Task: estimate the r²SCAN result for IO6PbRb [P6322, no. 182].
Answer: nearest-neighbour I–O distance 1.90 Å, nearest-neighbour Pb–O distance 2.18 Å and nearest-neighbour Rb–O distance 2.90 Å